Calculated properties

Formula	Space group	Case	Functional	Strain-induced change in total energy [meV per atom]	⟨σ_∥⟩ (tension positive) [GPa]
monoclinic Mo2S3	P21/m, No. 11	+1.5% (001) biaxial strain	DFT (r2SCAN)	3.919	2.688